Computed values

At the PET-MAD-S 1.6 (machine-learned potential) level, the neutral Mo vacancy in V3Mo2Rh intermetallic [No. 123] (24-atom cell, from the pure elements) shows a defect formation enthalpy ΔHf of 3.2 eV.
At the r²SCAN level, a (100)-oriented surface of Nb4W5 intermetallic [No. 139] (14.4 Å film) shows a mean NN distance of 2.714 Å, a slab thickness between the outermost nuclei of 12.75 Å and a minimum interatomic distance of 2.545 Å.
At the DFT-LDA level, a (11-20)-oriented surface of magnesium scandium oxide MgSc2O [No. 160] (9.6 Å film) shows a D(E) averaged from about 0.2 eV below to about 0.2 eV above EF of 0.943 states/eV per atom.
At the rev-vdW-DF2 level, the neutral Si vacancy (9-fold site) in platinum nickel silicide Pt2NiSi4 [No. 166] (28-atom cell) shows a D(E) averaged from about 0.4 eV below to about 0.4 eV above EF of 0.361 states/eV per atom.
At the r2SCAN+rVV10 level, Sr5InGe2 [Fmmm] shows a D(E) averaged from about 0.4 eV below to about 0.4 eV above EF of 0.716 states/eV per atom.
According to rev-vdW-DF2, neutral antisite Se on the Mo sublattice in NbMoS2Se2 [No. 187] (24-atom cell) has a D(E) averaged from about 0.4 eV below to about 0.4 eV above EF of 0.582 states/eV per atom.
At the vdW-DF-C09 level, a (110)-oriented surface of Fe2CoPd3 intermetallic [No. 123] (5.6 Å film) shows a D(E) averaged from about 0.2 eV below to about 0.2 eV above EF of 1.317 states/eV per atom and a maximum atom-resolved spin moment of 3.207 Bohr magnetons.
At the N12 level, the neutral Cu vacancy in Ti2MoCu intermetallic [No. 225] (32-atom cell, from the pure elements) (remark: doubtful: it includes the strain energy of another functional's geometry) shows a defect formation enthalpy ΔHf of 2.0 eV.
At the GGA-PBEsol level, SrMnRhGe2 [I-4m2] shows a polycrystalline transverse sound velocity of 2.765 km/s and a θD from the mean sound velocity of 346.8 K.
According to BEEF-vdW, Pd5Ag2CuAuSn3 [No. 8] (remark: doubtful: it includes the strain energy of another functional's geometry) has a formation enthalpy of -0.3 eV per atom.
At the HSE level, ordered In0.5Al0.5N [No. 33] shows a V/N of 13 Å^3/atom.
At the HISS level, a GeSi2(110) slab [No. 141] (5.5 Å film, hydrogen-capped) (remark: doubtful: the cells may differ in a second way, such as a distortion that only some of them made, so their differences needn't come from the stated change) shows a calculated energy gap of 3.0 eV.
According to DFT-LDA, the titanium gallium nitride Ti6Ga2N [No. 123] has a D(E) averaged from about 0.4 eV below to about 0.4 eV above EF of 1.092 states/eV per atom.
According to HSE, the (110) surface of Pt4PdNi5 [P4/mmm] (7.6 Å film) (remark: doubtful: the run may have ended in a false, metastable or unconverged electronic or spin state) has a magnetization M of 0.8 Bohr magnetons per atom.
At the r²SCAN level, TiCo15Al16 intermetallic [No. 225] (remark: doubtful) shows a D(E) averaged from about 0.4 eV below to about 0.4 eV above EF of 0.392 states/eV per atom, a spin polarisation near the Fermi level of 43.62 % and a maximum atom-resolved spin moment of 0.820 Bohr magnetons.
At the PET-OMat-S (machine-learned potential) level, Rh3Co7 intermetallic [No. 187] shows a bulk modulus K of 182 GPa.
At the SevenNet-0 (machine-learned potential) level, the neutral Ta vacancy in TaMnRuGa intermetallic [No. 216] (32-atom cell, from the pure elements) shows a defect formation enthalpy ΔHf of 2.2 eV.
According to HISS, tantalum disulphide (TaS2) [No. 166] has a D(E) averaged from about 0.4 eV below to about 0.4 eV above EF of 0.382 states/eV per atom.
At the GGA-PBEsol level, the cadmium tin tungsten oxide CdSnWO6 [No. 102] shows a stiffness matrix element C13 of 126.4 GPa, a stiffness matrix element C33 of 342.5 GPa, a stiffness matrix element C44 of 49.98 GPa, a polycrystalline Poisson's ratio ν (Hill average) of 0.336, an isotropic aggregate VP of 5.874 km/s and a polycrystalline transverse sound velocity of 2.917 km/s.
At the PBEsol+DMFT level, a (110)-oriented surface of Sc3Ru2Al intermetallic [No. 123] (4.6 Å film) shows a calculated energy gap of 0.0 eV.
According to AM05, Bi substituting for Si in platinum lead silicide Pt5PbSi [No. 123] (1 in 4) (remark: doubtful: it includes the strain energy of another functional's geometry) has a substitution energy E_sub of 3.9 eV.
According to HSE, the (010) surface of VAlO3 [P21/m] (12.2 Å film) (remark: not the ground state) has a calculated energy gap of 2.6 eV.
According to GGA-PBEsol, TiMo2Si2Ge4 [No. 5] has a V/N of 14 Å^3/atom.
According to r²SCAN, a (110)-oriented surface of Ta2WCu intermetallic [No. 123] (6.9 Å film) has a surface formation energy of 2.7 J m⁻².